Computed values

[HSE06 ΔSCF on r2SCAN+rVV10 geometries] dimerized Si(100) (2×1) with a monolayer of H, one on each dimer atom, surface Si atom (bonded to 3 Si, and to N of the adsorbate; level with the adsorbate-free surface's top heavy atom) beside the adsorbed product of the step Si-H* + HfCp(NMe2)3 → Si-NMe2* + HfH(C5H5)(NMe2)2, coverage = 0.85/nm2 (remark: the product may have lower forms): core-level Si 2p3/2 binding energy (from the vacuum level of the adsorbate-free surface, calibrated to one measured line) = 104.46 eV, core-level Si 2p3/2 binding-energy shift (relative to the substrate's own line) = 0.55 eV